Relaxed structures from a DFT study of a regular O atom (as a self-trapping site) near the interface of SiO2 on the polar faces of 4H-SiC (model 3)

They can include metastable forms and reference structures, such as a clean host or a free molecule. Learned potentials proposed many of the starting structures, and made any amorphous part.

A periodic cell (C91H8O62Si119, charge +1, net moment 1 μB), relaxed in HSE06:
280
Lattice="11.0972 0 0 -0.4268 11.089 0 -0.2774 0.1456 26.3739" pbc="T T T"
C 4.117 4.503 0.606
C 3.269 7.502 0.585
C 8.026 0.788 0.676
C 5.033 1.534 0.699
C 1.978 2.145 0.719
C 10.129 3.004 0.734
C 7.133 3.767 0.679
C 1.159 5.205 0.746
C 5.505 9.649 0.682
C 0.021 0.047 0.752
C 9.293 5.966 0.79
C 6.306 6.712 0.762
C 0.327 8.172 0.786
C 8.502 8.976 0.809
C 2.418 10.454 0.799
Si 3.731 2.765 1.248
Si 9.745 1.265 1.294
Si 6.74 2.034 1.317
Si 8.84 4.246 1.33
Si 5.847 4.986 1.309
Si 2.865 5.744 1.277
Si 5.011 7.946 1.308
Si 4.21 10.895 1.294
Si 0.701 3.501 1.367
Si -0.115 6.448 1.376
Si 8.021 7.202 1.352
Si 2.009 8.644 1.385
Si 10.206 9.43 1.419
Si 7.172 10.182 1.374
Si 1.569 0.531 1.654
C 9.725 1.274 3.204
C 6.724 2.022 3.199
C 3.716 2.762 3.161
C 0.747 3.491 3.233
C 8.852 4.236 3.216
C 5.854 4.981 3.193
C 2.881 5.734 3.177
C -0.099 6.459 3.249
C 8.012 7.215 3.231
C 5.005 7.943 3.198
C 7.162 10.162 3.24
C 4.164 10.891 3.195
C 2.035 8.678 3.252
C 10.171 9.424 3.285
C 1.606 0.542 3.422
Si 8.432 2.51 3.846
Si 5.436 3.257 3.824
Si 2.459 4.005 3.836
Si 7.571 5.475 3.843
Si 4.583 6.217 3.837
Si 6.3 0.299 3.853
Si 3.344 1.05 3.891
Si 0.297 1.793 3.925
Si 10.557 4.738 3.869
Si 1.607 6.944 3.875
Si 9.718 7.693 3.887
Si 6.719 8.431 3.854
Si 3.744 9.171 3.866
Si 8.87 10.65 3.882
Si 0.756 9.881 3.961
C 6.298 0.293 5.737
C 8.435 2.511 5.734
C 5.439 3.255 5.715
C 2.46 4.001 5.729
C 7.576 5.474 5.731
C 4.585 6.217 5.725
C 6.719 8.427 5.74
C 3.326 1.046 5.767
C 0.317 1.788 5.79
C 10.572 4.739 5.752
C 1.61 6.954 5.758
C 9.718 7.694 5.767
C 3.736 9.174 5.752
C 0.758 9.9 5.82
C 8.867 10.646 5.764
Si 1.61 0.553 6.412
Si 9.709 1.283 6.391
Si 6.721 2.021 6.353
Si 3.74 2.774 6.372
Si 0.757 3.515 6.392
Si 8.861 4.243 6.36
Si 5.864 4.983 6.351
Si 2.887 5.722 6.378
Si -0.096 6.466 6.392
Si 8.005 7.199 6.371
Si 5.012 7.936 6.374
Si 2.041 8.67 6.416
Si 10.139 9.414 6.42
Si 7.153 10.147 6.375
Si 4.17 10.894 6.386
C 6.719 2.018 8.227
C 3.732 2.772 8.245
C 8.872 4.248 8.233
C 5.861 4.985 8.23
C 8.013 7.202 8.246
C 1.605 0.554 8.296
C 9.715 1.279 8.256
C 0.762 3.514 8.271
C 2.882 5.725 8.26
C -0.09 6.475 8.274
C 5.008 7.933 8.255
C 2.035 8.675 8.296
C 10.144 9.419 8.301
C 7.156 10.139 8.254
C 4.161 10.891 8.26
Si 7.155 3.753 8.833
Si 10.988 0.057 8.934
Si 8.007 0.781 8.862
Si 5.002 1.536 8.871
Si 2.041 2.283 8.922
Si 10.146 3.003 8.875
Si 4.152 4.489 8.887
Si 1.18 5.24 8.914
Si 9.299 5.979 8.88
Si 6.307 6.712 8.866
Si 3.306 7.438 8.924
Si 0.329 8.196 8.948
Si 8.442 8.914 8.922
Si 5.444 9.657 8.885
Si 2.457 10.402 8.919
C 8.002 0.769 10.727
C 4.992 1.535 10.748
C 10.148 2.993 10.747
C 7.161 3.755 10.69
C 6.317 6.716 10.737
C 10.982 0.066 10.836
C 2.044 2.291 10.822
C 4.143 4.49 10.774
C 1.175 5.244 10.806
C 9.318 5.985 10.758
C 3.297 7.434 10.826
C 8.455 8.905 10.828
C 5.441 9.65 10.763
C 2.454 10.407 10.807
C 0.336 8.212 10.861
Si 6.72 2.022 11.275
Si 8.88 4.248 11.303
Si 5.873 4.986 11.298
Si 1.605 0.562 11.437
Si 9.665 1.294 11.425
Si 0.737 3.518 11.408
Si 8.022 7.158 11.432
Si 5.022 7.919 11.386
Si 7.153 10.138 11.382
Si 4.171 10.893 11.389
Si 3.76 2.781 11.467
Si 2.871 5.704 11.474
Si -0.087 6.48 11.461
Si 2.049 8.699 11.492
Si 10.148 9.439 11.514
C 6.715 2.001 13.08
C 8.908 4.26 13.121
C 5.855 4.992 13.109
C 1.606 0.597 13.315
C 9.609 1.308 13.345
C 0.708 3.526 13.283
C 5.028 7.884 13.255
C 7.141 10.113 13.252
C 4.191 10.888 13.268
C 3.796 2.788 13.44
C 2.864 5.682 13.427
C -0.062 6.495 13.375
C 8.027 7.109 13.352
C 2.083 8.729 13.422
C 10.156 9.467 13.468
Si 6.326 0.338 13.763
Si 0.238 1.804 13.834
Si 8.281 2.661 13.846
Si 6.741 8.355 13.832
Si 3.361 1.03 13.912
Si 5.65 3.307 13.875
Si 10.513 4.768 13.882
Si 7.535 5.268 13.866
Si 4.633 6.143 13.854
Si 2.388 3.919 14.032
Si 1.65 7.004 14.03
Si 9.714 7.689 14.005
Si 3.859 9.166 13.956
Si 8.778 10.666 13.988
Si 0.808 10.001 14.062
C 7.162 3.735 15.086
O 6.456 0.561 15.376
O 0.089 1.879 15.443
O 3.422 0.849 15.532
O 10.208 4.843 15.51
O 4.855 5.935 15.463
H 9.695 7.661 15.486
O 6.711 8.251 15.454
O 4.236 9.143 15.583
O 8.46 10.678 15.62
O 2.048 3.642 15.66
O 1.77 7.205 15.665
O 1.015 10.255 15.704
H 7.166 3.73 16.171
Si 7.114 11.099 16.439
Si 1.012 2.658 16.507
Si 5.557 8.741 16.477
Si 2.396 0.179 16.586
Si 10.516 4.895 17.095
Si 4.711 6.046 17.058
Si 1.864 6.767 17.22
O 1.702 1.459 17.323
O 6.305 9.947 17.261
O 7.914 1.192 17.453
O 0.007 3.442 17.5
O 0.588 5.886 17.494
O 3.177 5.885 17.477
O 5.221 7.528 17.489
O 5.504 4.857 17.787
O 2.715 10.547 17.81
O 9.331 5.498 18.026
O 1.831 7.859 18.412
Si 7.608 1.661 18.944
O 7.04 3.169 18.992
Si 5.734 4.099 19.191
Si 9.63 6.284 19.439
O 10.519 7.655 19.428
Si 2.584 10.541 19.421
O 4.477 3.179 19.631
O 6.542 0.678 19.68
Si 0.919 8.226 19.71
O 9.003 1.596 19.768
O 1.166 9.835 19.839
O 3.836 9.626 19.917
O 8.182 6.706 19.996
O 3.072 0.944 20.068
O 6.007 5.215 20.324
O 10.405 5.193 20.372
O 5.874 7.867 20.509
Si 3.861 2.183 20.758
Si 6.781 6.558 20.767
Si 4.782 8.94 21.029
O 1.371 7.629 21.163
Si 6.291 0.599 21.286
Si 9.063 1.679 21.369
O 5.043 1.545 21.666
O 5.592 10.16 21.744
O 2.945 3.053 21.763
O 9.443 3.167 21.815
Si 10.362 4.487 21.817
O 10.132 0.649 22.005
O 7.62 1.224 21.975
O 2.806 5.708 22.103
O 3.821 8.144 22.051
O 7.124 6.386 22.348
Si 2.479 7.285 22.285
O 0.707 4.144 22.431
Si 2.305 4.259 22.613
O 9.644 5.515 22.815
O 8.748 9.629 23.269
Si 8.251 5.99 23.419
Si 9.491 11.053 23.436
O 2.033 7.601 23.858
O -0.133 11.023 24.126
O 2.699 4.195 24.208
O 8.666 7.271 24.298
Si 8.064 8.731 24.425
O 9.037 0.814 24.484
O 7.728 4.939 24.505
O 6.459 8.63 24.542
O 5.263 4.096 24.628
O 7.171 2.44 24.674
O 3.962 9.119 24.704
O 5.956 11.115 24.685
O 4.091 6.4 24.776
Si 3.183 7.727 25.038
Si 3.911 4.816 25.104
Si 7.596 0.996 25.194
Si 6.753 3.879 25.197
Si 5.39 9.682 25.198
Si 0.766 0.391 25.575
O 1.402 1.95 25.746
O 8.554 9.409 25.804
O 1.77 10.644 25.82
H 4.766 1.662 25.975
H 9.88 3.179 26.011
H 0.824 5.339 26.022
H 6.048 6.859 26.042
H 9.041 6.131 26.075
H 0.039 8.321 26.063
